* LaAlSe2 (space group Cm): HSE calculated E_gap 0.85 eV